Relaxed structures from a DFT study of Ti on Ga's site at the Ga core of the 30° Shockley partial in GaAs (F-43m)

They can include metastable forms and reference structures, such as a clean host or a free molecule. Learned potentials proposed many of the starting structures, and made any amorphous part.

The defect in the dipole's cell (As288Ga287Ti, net moment 1 μB), relaxed in r2SCAN:
576
Lattice="21.4436 -19.6645 0.9696 20.3312 19.6645 -0.8532 0 0 16.0337" pbc="T T T"
As 12.494 9.416 -0.368
Ga 28.722 10.223 -0.285
As 17.196 6.134 -0.186
As 24.151 6.122 -0.152
Ga 19.517 6.942 -0.151
Ga 26.457 6.936 -0.204
As 19.489 9.395 -0.163
As 26.426 9.388 -0.208
Ga 14.828 10.229 -0.242
Ga 21.806 10.208 -0.157
As 14.852 12.694 -0.222
As 21.913 2.851 -0.072
Ga 17.261 3.683 -0.12
Ga 24.219 3.669 -0.097
As 21.806 12.663 -0.122
Ga 17.189 13.494 -0.133
Ga 24.115 13.478 -0.149
As 24.139 15.933 -0.073
Ga 22.025 0.399 0.044
As 17.277 15.948 -0.026
Ga 19.599 16.782 -0.008
As 12.97 -0.456 0.142
Ga 15.215 0.415 0.052
Ga 26.859 -2.858 0.23
Ga 12.987 -2.917 0.288
As 31.658 -3.575 0.371
Ga 10.729 -6.305 0.472
Ga 31.626 -6.057 0.481
As 10.757 -3.896 0.478
As 8.392 -7.007 0.597
Ga 6.101 -2.9 0.722
Ga 34.029 -2.8 0.857
As 6.142 -0.426 0.861
Ga 3.904 0.444 0.969
As 41.231 -0.419 1.105
Ga 38.942 0.42 1.17
As 4.221 2.887 1.206
As 34.172 -0.355 1.296
Ga 6.582 3.689 1.268
As 6.638 6.147 1.368
Ga 34.486 3.77 1.529
As 34.524 6.207 1.547
Ga 8.982 6.934 1.554
Ga 11.329 10.26 1.611
As 11.428 2.811 1.682
As 32.192 3.002 1.683
As 13.689 6.134 1.717
Ga 29.907 6.997 1.676
As 29.89 9.436 1.697
As 9.584 -0.621 1.766
Ga 13.743 3.678 1.795
As 27.622 6.134 1.792
Ga 16.017 6.951 1.801
As 15.999 9.408 1.777
As 22.962 9.389 1.843
Ga 18.326 10.215 1.838
Ga 25.271 10.202 1.805
As 25.263 12.653 1.836
As 18.433 2.857 1.908
As 25.382 2.855 1.91
Ga 20.746 3.671 1.919
Ga 27.68 3.677 1.851
As 20.68 6.123 1.861
Ga 22.993 6.936 1.853
As 18.339 12.671 1.874
Ga 20.66 13.488 1.894
As 23.218 -0.42 2.046
As 30.048 -0.402 1.955
Ga 25.52 0.402 2.007
As 20.719 15.944 1.986
Ga 23.032 16.775 1.964
As 16.277 -0.415 2.112
Ga 11.767 0.397 2.075
Ga 18.576 0.409 2.067
As 18.736 -16.782 2.218
Ga 21.047 -15.953 2.181
As 21.041 -3.684 2.188
Ga 16.407 -2.867 2.215
Ga 23.354 -2.87 2.188
As 21.109 -13.499 2.254
Ga 16.499 -12.662 2.318
Ga 23.428 -12.681 2.263
As 16.502 -10.214 2.339
As 23.451 -10.225 2.289
Ga 18.811 -9.402 2.293
Ga 25.776 -9.411 2.33
As 18.788 -6.95 2.274
As 25.768 -6.955 2.302
Ga 21.1 -6.137 2.256
As 14.115 -3.704 2.307
As 28.057 -3.676 2.274
Ga 30.381 -2.817 2.3
Ga 14.155 -6.157 2.354
Ga 28.094 -6.132 2.37
Ga 9.557 -3.009 2.41
Ga 32.175 0.661 2.383
As 30.45 -10.254 2.479
Ga 11.875 -9.439 2.471
As 11.861 -6.997 2.498
As 32.794 -6.928 2.524
Ga 7.234 -6.201 2.617
Ga 35.136 -6.142 2.747
As 7.252 -3.756 2.672
Ga 7.496 0.415 2.748
As 35.196 -3.685 2.849
Ga 37.553 -2.885 2.947
As 2.836 -0.424 2.979
Ga 0.553 0.423 3.041
As 37.794 -0.431 3.154
Ga 35.511 0.37 3.262
As 7.796 2.829 3.26
As 35.618 2.861 3.472
Ga 10.17 3.588 3.607
As 10.164 6.074 3.592
Ga 33.375 6.998 3.571
As 12.494 9.408 3.643
Ga 31.081 3.85 3.696
As 31.049 6.264 3.685
Ga 12.493 6.933 3.696
Ga 28.736 10.223 3.722
As 14.927 2.855 3.843
As 28.84 2.862 3.844
As 17.19 6.126 3.82
Ga 26.465 6.947 3.801
As 19.49 9.394 3.843
As 26.432 9.399 3.799
Ga 14.827 10.222 3.771
As 14.847 12.684 3.795
As 21.917 2.854 3.933
Ga 17.253 3.672 3.891
Ga 24.22 3.671 3.909
As 24.159 6.124 3.855
Ga 19.512 6.939 3.858
Ga 21.808 10.21 3.851
As 21.817 12.667 3.885
Ga 17.179 13.489 3.882
Ga 24.131 13.487 3.858
As 24.185 15.946 3.935
Ga 22.061 0.403 4.041
Ga 28.913 0.381 3.979
As 17.235 15.945 3.984
Ga 19.563 16.776 4.001
As 19.766 -0.417 4.062
As 26.627 -0.421 4.055
Ga 15.057 0.411 4.086
As 22.187 -16.78 4.178
Ga 17.579 -15.959 4.239
Ga 24.515 -15.951 4.187
As 17.574 -3.689 4.216
As 24.53 -3.691 4.214
Ga 19.875 -2.868 4.181
Ga 26.849 -2.866 4.242
As 12.733 -0.435 4.198
As 17.64 -13.501 4.304
As 24.585 -13.496 4.27
Ga 19.95 -12.681 4.267
Ga 26.917 -12.683 4.332
As 19.965 -10.225 4.294
As 26.951 -10.222 4.349
Ga 22.282 -9.409 4.289
As 15.326 -6.961 4.343
As 22.265 -6.955 4.269
Ga 17.629 -6.14 4.28
Ga 24.585 -6.144 4.29
Ga 12.94 -2.884 4.301
As 13.047 -10.234 4.444
Ga 15.348 -9.409 4.355
As 29.298 -6.931 4.401
As 31.659 -3.58 4.387
Ga 29.285 -9.404 4.456
Ga 10.67 -6.141 4.49
Ga 31.63 -6.063 4.49
As 10.637 -3.661 4.502
As 8.384 -6.993 4.606
Ga 6.172 -2.902 4.725
As 6.418 -0.438 4.819
Ga 34.037 -2.842 4.853
Ga 4.092 0.417 4.941
Ga 32.253 0.652 4.866
As 41.155 -0.423 5.133
Ga 38.867 0.416 5.21
As 4.25 2.874 5.205
As 34.375 -0.43 5.287
Ga 6.597 3.678 5.261
As 6.647 6.139 5.365
Ga 34.509 3.753 5.495
As 32.226 2.977 5.644
As 34.533 6.194 5.551
Ga 8.987 6.931 5.556
Ga 11.328 10.256 5.619
As 11.385 2.786 5.713
As 13.677 6.113 5.731
Ga 29.902 7.005 5.716
As 29.889 9.442 5.718
Ga 13.723 3.651 5.813
Ga 27.669 3.683 5.83
As 27.616 6.139 5.801
Ga 16.011 6.933 5.809
As 16 9.389 5.782
Ga 18.325 10.207 5.845
Ga 25.269 10.197 5.815
As 30.239 -0.349 5.949
As 18.438 2.858 5.914
As 25.374 2.856 5.919
Ga 20.75 3.671 5.926
As 20.682 6.123 5.868
Ga 22.994 6.934 5.858
As 22.96 9.387 5.851
As 25.257 12.647 5.851
As 18.343 12.664 5.879
Ga 20.662 13.486 5.897
Ga 18.594 0.409 6.039
Ga 25.483 0.402 6.046
As 20.717 15.943 5.98
Ga 23.033 16.781 5.955
As 16.302 -0.42 6.059
As 23.192 -0.422 6.073
As 18.716 -16.785 6.228
Ga 21.032 -15.955 6.192
As 21.033 -3.687 6.199
Ga 16.41 -2.872 6.209
Ga 23.341 -2.873 6.194
As 21.101 -13.499 6.264
Ga 16.502 -12.665 6.323
Ga 23.421 -12.676 6.272
As 23.449 -10.221 6.297
Ga 18.81 -9.404 6.303
Ga 25.776 -9.407 6.341
As 18.785 -6.952 6.288
As 25.773 -6.948 6.31
Ga 14.16 -6.16 6.348
Ga 21.096 -6.14 6.266
As 14.118 -3.708 6.286
As 28.069 -3.659 6.278
Ga 30.396 -2.783 6.305
Ga 11.625 0.385 6.272
As 16.502 -10.216 6.351
Ga 11.874 -9.441 6.447
As 11.864 -7 6.44
Ga 28.102 -6.12 6.376
As 30.45 -10.258 6.486
As 32.787 -6.934 6.537
Ga 7.228 -6.214 6.636
Ga 9.525 -3.008 6.628
As 7.227 -3.774 6.718
Ga 35.128 -6.152 6.767
As 35.17 -3.693 6.873
As 2.872 -0.416 6.917
Ga 7.351 0.435 6.949
Ga 37.521 -2.879 6.967
Ga 0.581 0.42 6.996
As 37.704 -0.419 7.208
As 9.517 -0.614 7.257
Ga 35.407 0.439 7.349
As 7.758 2.854 7.289
As 35.597 2.898 7.49
Ga 10.148 3.604 7.63
As 10.154 6.082 7.603
Ga 33.37 6.994 7.573
Ga 31.084 3.724 7.682
As 31.07 6.178 7.683
Ga 12.488 6.933 7.705
As 12.493 9.404 7.65
Ga 28.722 10.223 7.734
As 28.811 2.885 7.841
As 17.196 6.133 7.831
Ga 26.457 6.936 7.814
As 26.425 9.388 7.809
Ga 14.831 10.203 7.774
As 14.859 12.658 7.792
Ga 29.001 0.441 7.92
As 14.948 2.854 7.851
As 21.913 2.851 7.945
Ga 17.262 3.683 7.897
Ga 24.218 3.67 7.92
As 24.151 6.122 7.866
Ga 19.517 6.942 7.865
As 19.489 9.395 7.853
Ga 21.806 10.207 7.86
As 21.806 12.662 7.895
Ga 17.185 13.484 7.885
Ga 24.115 13.478 7.868
As 24.139 15.932 7.943
As 26.698 -0.41 8.031
As 17.246 15.941 7.98
Ga 19.579 16.777 8.002
As 19.723 -0.415 8.08
Ga 15.215 0.415 8.069
Ga 22.025 0.399 8.06
As 22.192 -16.784 8.176
Ga 24.521 -15.955 8.184
As 17.559 -3.685 8.227
As 24.522 -3.687 8.214
Ga 19.863 -2.866 8.192
Ga 26.834 -2.86 8.231
As 12.97 -0.456 8.159
Ga 17.576 -15.96 8.254
As 17.637 -13.502 8.314
As 24.587 -13.501 8.269
Ga 19.947 -12.683 8.277
Ga 26.921 -12.696 8.333
As 19.966 -10.227 8.302
Ga 22.281 -9.41 8.298
As 22.266 -6.956 8.276
Ga 17.618 -6.139 8.29
Ga 24.585 -6.142 8.295
Ga 12.988 -2.917 8.306
As 26.949 -10.232 8.355
Ga 15.336 -9.41 8.363
As 15.311 -6.958 8.354
As 29.29 -6.939 8.409
As 31.63 -3.588 8.399
As 13.027 -10.22 8.451
Ga 29.281 -9.412 8.463
Ga 10.729 -6.304 8.49
Ga 31.619 -6.07 8.502
As 10.758 -3.895 8.496
As 8.392 -7.007 8.615
Ga 6.101 -2.9 8.739
Ga 33.996 -2.826 8.877
As 6.141 -0.426 8.878
Ga 3.902 0.443 8.986
As 41.223 -0.424 9.12
Ga 38.931 0.408 9.184
As 4.22 2.885 9.223
As 34.176 -0.384 9.32
Ga 6.581 3.687 9.284
As 6.635 6.143 9.385
Ga 34.486 3.745 9.53
As 34.524 6.188 9.559
Ga 8.98 6.928 9.571
Ga 11.325 10.251 9.627
As 11.428 2.81 9.699
As 32.19 2.983 9.698
As 13.689 6.132 9.736
Ga 29.909 6.993 9.694
As 29.891 9.434 9.714
As 9.584 -0.621 9.783
Ga 13.743 3.677 9.813
As 27.621 6.135 9.809
Ga 16.018 6.947 9.82
As 16.001 9.402 9.799
Ga 25.27 10.202 9.823
As 18.433 2.858 9.926
As 25.381 2.855 9.928
Ga 20.746 3.671 9.937
Ga 27.678 3.679 9.868
As 20.68 6.124 9.879
Ga 22.992 6.936 9.871
As 22.961 9.389 9.86
Ga 18.326 10.214 9.855
As 18.339 12.67 9.893
As 25.263 12.653 9.853
Ga 20.659 13.488 9.91
As 30.045 -0.412 9.974
Ga 25.518 0.401 10.024
As 20.712 15.944 9.996
Ga 23.027 16.776 9.976
As 16.277 -0.414 10.13
As 23.217 -0.42 10.063
Ga 11.767 0.397 10.093
Ga 18.576 0.409 10.085
As 18.729 -16.792 10.231
Ga 21.04 -15.959 10.196
As 21.038 -3.686 10.205
Ga 16.409 -2.867 10.233
Ga 23.35 -2.871 10.204
As 21.104 -13.504 10.27
Ga 16.496 -12.67 10.333
Ga 23.423 -12.687 10.279
As 23.444 -10.231 10.305
Ga 18.809 -9.406 10.309
Ga 25.768 -9.419 10.346
As 18.787 -6.953 10.291
As 25.754 -6.964 10.317
Ga 21.098 -6.139 10.272
As 14.116 -3.703 10.325
As 28.002 -3.69 10.271
Ga 30.305 -2.841 10.298
As 16.5 -10.22 10.354
Ga 14.155 -6.157 10.371
Ga 28.077 -6.144 10.38
Ga 9.557 -3.009 10.427
Ga 32.183 0.64 10.404
As 30.446 -10.262 10.496
Ga 11.875 -9.44 10.487
As 11.861 -6.997 10.515
As 32.789 -6.942 10.54
Ga 7.233 -6.201 10.634
Ga 35.141 -6.174 10.749
As 7.252 -3.756 10.688
Ga 7.495 0.416 10.764
As 35.182 -3.73 10.858
Ga 37.543 -2.896 10.969
As 2.833 -0.424 10.995
Ga 0.548 0.42 11.056
As 37.794 -0.442 11.175
Ga 35.515 0.363 11.292
As 7.796 2.829 11.277
As 35.618 2.859 11.485
Ga 10.17 3.589 11.625
As 10.164 6.074 11.609
Ga 33.378 6.991 11.582
Ga 31.084 3.84 11.71
As 31.051 6.257 11.701
Ga 12.493 6.935 11.713
As 12.494 9.409 11.661
Ga 28.736 10.223 11.738
As 17.19 6.127 11.842
Ga 26.464 6.947 11.819
As 26.432 9.399 11.816
Ga 14.827 10.222 11.792
As 14.847 12.683 11.814
As 14.927 2.855 11.861
As 28.839 2.861 11.86
Ga 17.254 3.673 11.91
Ga 24.22 3.67 11.926
As 24.159 6.124 11.872
Ga 19.513 6.94 11.875
As 19.49 9.395 11.861
Ga 21.807 10.211 11.868
As 21.816 12.668 11.902
Ga 17.178 13.49 11.9
Ga 24.13 13.488 11.875
As 24.182 15.947 11.948
Ga 28.911 0.381 11.994
As 21.918 2.853 11.95
As 17.239 15.946 12.005
Ga 19.566 16.777 12.013
As 19.766 -0.417 12.079
As 26.626 -0.423 12.072
Ga 15.057 0.411 12.103
Ga 22.061 0.403 12.058
As 22.183 -16.783 12.193
Ga 24.511 -15.954 12.203
As 17.576 -3.69 12.234
As 24.522 -3.693 12.233
Ga 19.877 -2.869 12.2
As 12.733 -0.435 12.215
Ga 17.579 -15.962 12.253
As 17.639 -13.503 12.32
As 24.581 -13.5 12.286
Ga 19.949 -12.683 12.283
Ga 26.912 -12.69 12.348
As 19.963 -10.226 12.31
Ga 22.28 -9.411 12.306
As 22.262 -6.957 12.286
Ga 17.63 -6.141 12.297
Ga 24.582 -6.146 12.308
As 31.565 -3.614 12.332
Ga 12.94 -2.884 12.317
Ga 26.839 -2.868 12.259
As 26.941 -10.231 12.365
Ga 15.348 -9.411 12.37
As 15.327 -6.963 12.359
As 29.272 -6.954 12.413
As 13.048 -10.239 12.458
Ga 29.274 -9.421 12.471
Ga 10.67 -6.141 12.506
Ga 31.591 -6.087 12.493
As 10.637 -3.661 12.519
As 8.383 -6.993 12.623
Ga 6.17 -2.901 12.741
As 6.417 -0.437 12.836
Ti 33.948 -2.796 12.858
Ga 32.271 0.646 12.891
Ga 4.091 0.418 12.957
As 41.155 -0.423 13.151
Ga 38.868 0.419 13.23
As 4.25 2.874 13.221
Ga 6.597 3.679 13.278
As 34.428 -0.386 13.382
As 6.648 6.14 13.382
Ga 34.511 3.756 13.509
As 34.533 6.197 13.566
Ga 8.988 6.934 13.573
Ga 11.329 10.27 13.633
As 11.385 2.787 13.73
As 32.229 2.976 13.665
As 13.677 6.116 13.748
Ga 29.903 7.004 13.73
As 29.889 9.441 13.733
Ga 13.723 3.652 13.831
Ga 27.671 3.682 13.848
As 27.617 6.138 13.818
Ga 16.01 6.938 13.829
As 15.998 9.397 13.805
Ga 25.269 10.197 13.832
As 18.439 2.858 13.932
As 25.375 2.854 13.937
Ga 20.75 3.671 13.944
As 20.682 6.123 13.885
Ga 22.994 6.935 13.875
As 22.96 9.387 13.868
Ga 18.325 10.209 13.862
As 25.257 12.647 13.867
As 18.344 12.666 13.896
Ga 20.663 13.488 13.914
As 30.241 -0.353 13.959
As 20.72 15.945 13.995
Ga 23.035 16.782 13.97
As 16.303 -0.42 14.076
As 23.192 -0.423 14.091
Ga 18.594 0.409 14.057
Ga 25.483 0.4 14.063
As 18.717 -16.781 14.244
Ga 21.033 -15.953 14.208
As 21.037 -3.687 14.22
Ga 16.41 -2.872 14.226
Ga 23.347 -2.873 14.218
As 21.102 -13.497 14.281
Ga 16.503 -12.663 14.339
Ga 23.421 -12.676 14.289
As 23.449 -10.22 14.314
Ga 18.811 -9.403 14.321
As 18.786 -6.951 14.305
As 25.771 -6.949 14.328
Ga 21.097 -6.139 14.285
As 14.118 -3.709 14.302
As 28.065 -3.664 14.296
Ga 30.392 -2.791 14.309
Ga 11.626 0.386 14.289
As 16.503 -10.214 14.367
Ga 25.775 -9.407 14.358
Ga 14.16 -6.161 14.364
Ga 28.1 -6.125 14.394
As 30.452 -10.255 14.502
Ga 11.875 -9.443 14.461
As 11.864 -7.002 14.456
As 32.787 -6.915 14.543
Ga 9.523 -3.008 14.644
Ga 7.227 -6.213 14.652
As 7.225 -3.773 14.734
Ga 35.129 -6.113 14.772
As 35.22 -3.638 14.887
As 2.874 -0.415 14.934
Ga 37.556 -2.867 15.006
Ga 0.585 0.424 15.013
Ga 7.351 0.436 14.966
As 37.71 -0.402 15.234
As 9.517 -0.614 15.274
As 7.759 2.855 15.306
Ga 35.435 0.523 15.41
As 35.611 2.958 15.523
Ga 10.149 3.607 15.647
As 10.156 6.086 15.62
Ga 33.371 6.998 15.589
Ga 31.085 3.731 15.701
As 31.07 6.183 15.699
Ga 12.489 6.941 15.72
Ga 29.003 0.437 15.929
As 14.948 2.853 15.867
As 28.815 2.883 15.858
As 26.701 -0.41 16.049
As 19.724 -0.416 16.097
As 22.194 -16.781 16.192
Ga 24.522 -15.953 16.201
As 17.559 -3.685 16.244
As 24.539 -3.684 16.238
Ga 19.864 -2.867 16.21
Ga 17.596 -15.938 16.273
As 17.645 -13.486 16.332
As 24.589 -13.498 16.286
Ga 19.955 -12.673 16.295
Ga 26.923 -12.692 16.35
As 19.971 -10.219 16.32
Ga 22.286 -9.405 16.317
As 22.271 -6.951 16.295
Ga 17.618 -6.138 16.307
Ga 24.591 -6.138 16.316
As 26.952 -10.228 16.372
Ga 15.337 -9.409 16.38
As 15.311 -6.958 16.371
As 29.297 -6.932 16.427
As 13.027 -10.217 16.467
Ga 29.285 -9.406 16.479
